Crystal, Case, Method, Remark, Shortest nonbonded distance from O of the adsorbed species to Ru of the substrate surface [Å], Largest change in C-F bond length on adsorption [Å], Largest change in C-O bond length on adsorption [Å], Largest change in O-H bond length on adsorption [Å]
CF3COOH on the Ru(0001) surface covered by one monolayer of H occupying fcc threefold hollows, "coverage 0.99 per nm², intact", r²SCAN+rVV10, "at best metastable, as a reacted form is lower in r2SCAN+rVV10", 3.45, 0.004, 0.003, 0.002